With PBE, we obtain for the (1 1 0) face of half-Heusler NiMnSb (10.4 Å thick film) an electron work function of 4.46 eV.

Calculations on the (110) surface of ScTaFe2 (Fm-3m) (6.4 Å film) with r2SCAN (remark: doubtful) yield an electron work function of 4.29 eV.

Calculations on a two-dimensional crystal of CuSnO2 (#99) (1L) with rev-vdW-DF2 (remark: doubtful) yield an electron work function of 5.07 eV.

With PBEsol, we obtain for the (11-20) surface of LiNbO3-type LiOsO3 (R3c) (7.6 Å film) an electron work function of 5.28 eV.

With rev-vdW-DF2, we obtain for a film, in (010) orientation, of TaNb3Ru4 (ca. 12 Å thick, in the ordered crystal's own setting) an electron work function of 4.63 eV.

With r2SCAN, we obtain for the (0 0 1) face of C54 TiGe2 (10.9 Å thick film) an electron work function of 4.17 eV.

Calculations on the (1 1 0) face of monoclinic CoGe (7.1 Å thick film) with PBE yield an electron work function of 4.66 eV.

With PW91, we obtain for a film, in (110) orientation, of TaC (thickness of about 8 Å, with substitution of the outermost Ta by W) an electron work function of 4.82 eV.

Calculations on the (1 1 0) face of B2 CoAl (#221) (10.1 Å thick film) with LDA yield an electron work function of 4.91 eV.

With PBEsol, we obtain for a (001) film of Mg2Zn (about 14 Å thick, with Cd for the outermost Mg) an electron work function of 3.98 eV.

Calculations on the (0 1 0) face of CoNiSi2 (#31) (10.3 Å thick film) with r2SCAN yield an electron work function of 5.02 eV.

With r2SCAN, we obtain for the (10-11) face of NiFe (#166) (6.4 Å thick film) an electron work function of 4.57 eV.